DFT results

1. monoclinic Ga2HgSe2(010) surface (space group C2/m, no. 12), 9.3 Å thick: GGA-PBEsol E_vac − E_CBM 4.17 eV
2. La4Te3S (space group R-3m), neutral Te vacancy (site 2 of 2), 32-atom cell, from the pure elements: r2SCAN+rVV10 ΔEf 4.37 eV
3. cubic AlPtCoMn(110) surface (space group F-43m, no. 216), 6.3 Å thick: GAM magnetic moment per atom 1.36 Bohr magnetons per atom
4. monoclinic ZnAg2MgSr (space group C2, no. 5): PET-MAD-S 1.6 (machine-learned potential) volume per atom 22.9 A^3/atom
5. Sc4BiAs2 (space group P21/m), Sn substituting for Bi, 1 in 4: GGA-PBEsol electronic density of states near the Fermi level (within about 0.4 eV) 0.644 states/eV per atom
6. La8SbAs4S3 (space group R-3m): r²SCAN elastic Debye temperature θD 289.4 K
7. monoclinic MoTa3As4P4 (space group Cm, no. 8), lead substituting for tantalum (next to 5 As, 3 P and 3 Ta), substitution level 1/9: r²SCAN a-axis length 9.065 Å, b 3.398 Å, c lattice constant 13.47 Å, mean distance between the dopant and its 11 nearest neighbours 3.052 Å, atomic volume change ΔΩ/Ω0 2.466 %
8. orthorhombic SnSr2S3Se (space group Ama2, no. 40), neutral sulfur vacancy defect (3-fold site), 28-atom host supercell: LC-ωPBE computed widest band gap in the vicinity of the Fermi level 7.674 eV, computed energy gap between occupied and unoccupied states 7.674 eV